Simulation summary

[r²SCAN+rVV10] Zn2AcGeSi (P4/nmm): net magnetization = 0.00 Bohr magnetons per atom
[r²SCAN+D4] BiHSe2O6 (Cmc2_1): net magnetization = 0.00 Bohr magnetons per atom
[r²SCAN] Ag4GdLi5 (C2/m) (remark: the magnetic order is undecided): net magnetization = 0.76 Bohr magnetons per atom
[PBE+U] Cr3Rb2O6 (P-31m) (remark: the magnetic order is undecided): net magnetization = 0.73 Bohr magnetons per atom
[r²SCAN+rVV10] NaCl-type BiSc: net magnetization = 0.00 Bohr magnetons per atom
[r²SCAN+D4] AsTeCl (P63mc): net magnetization = 0.00 Bohr magnetons per atom
[r²SCAN+U+rVV10] FeCa2TeCl4 (P-3m1): net magnetization = 0.00 Bohr magnetons per atom
[r²SCAN] scheelite-type YAsO4 (I41/a): net magnetization = 0.00 Bohr magnetons per atom
[GGA-PBE] Rb3ScBr6 (P21/c): net magnetization = 0.00 Bohr magnetons per atom
[r²SCAN] InTi2N (P6_3/mmc): net magnetization = 0.00 Bohr magnetons per atom
[GGA-PBE] La4Mn (P-3m1): net magnetization = 0.59 Bohr magnetons per atom
[r²SCAN] HgRhLi (I4mm): net magnetization = 0.00 Bohr magnetons per atom
[r²SCAN+rVV10] Zn4KAs3 (R3m): net magnetization = 0.00 Bohr magnetons per atom
[r²SCAN+rVV10] Sn4GeTe4Se (R3m): net magnetization = 0.00 Bohr magnetons per atom
[r²SCAN+rVV10] Co3Nb3Sb4 (I-43d): net magnetization = 0.00 Bohr magnetons per atom
[GGA-PBE] WLi2O4 (Fd-3m): net magnetization = 0.00 Bohr magnetons per atom
[r²SCAN] YNaTe2 (R-3m): net magnetization = 0.00 Bohr magnetons per atom
[HSE] Gd2CF2 (P-3m1): net magnetization = 0.00 Bohr magnetons per atom
[HSE] CuAgCs2Cl6 (I4/mmm): net magnetization = 0.00 Bohr magnetons per atom
[GGA-PBE] MoKF4 (Immm): net magnetization = 0.17 Bohr magnetons per atom
[optB86b-vdW] AcOBr (P4/nmm): net magnetization = 0.00 Bohr magnetons per atom
[r²SCAN+D4] P8O17 (P1): net magnetization = 0.00 Bohr magnetons per atom
[r²SCAN+U+rVV10] Cr3LiO8 (Pnnm): net magnetization = 0.00 Bohr magnetons per atom
[r²SCAN+rVV10] Fe2BiAgO5 (P4/mmm): net magnetization = 0.00 Bohr magnetons per atom